## ScGaN2 [P4/mmm]
HSEsol results
calculated band gap: 0.34 eV

## trigonal Co2AsBr [P3m1], under an applied pressure of 4 GPa
rVV10 results
volume: 18.3 Å³/atom

## TiMo2 [Fmmm], +2% uniaxial strain along [010], other dimensions held
EAM (force field) results
energy relative to the unstrained cell: 6.337 meV/atom
uniaxial stress, positive in tension: 6.153 GPa

## hexagonal Zn2Bi [P6/mmm]
SevenNet-0 (machine-learned potential) results
formation energy: 0.18 eV/atom